{"compound": "amorphous In-Zn oxide (In:Zn = 1:5)", "system": "O atom (bonded to 1 In and 3 Zn; 3.60 Å from the defect) at an O vacancy holding one H (charge -1; as H on metal; the missing O was bonded to 1 In and 3 Zn; nearest metals Zn at 1.8 Å, Zn at 2.2 Å, In at 2.3 Å, Zn at 2.5 Å and Zn at 3.1 Å)", "method": "HSE06 on r2SCAN geometries", "remark": "such values missed their lab check; a learned potential made the glass; it may ionize in a larger cell; metals trap two of the electrons, and in HSE06 such forms are almost never as stable as charge +1", "quadrupole coupling C_Q of ¹⁷O [MHz]": -2.70}
{"compound": "amorphous InGaZnO4 of low density (5.53 g/cm³)", "system": "O atom (bonded to 2 In, 1 Ga and 1 Zn at 1.84 to 2.25 Å), defect-free, quenched sample 2", "method": "HSE06 on r2SCAN geometries", "remark": "such values missed their lab check; a learned potential made the glass", "quadrupole coupling C_Q of ¹⁷O [MHz]": -2.01}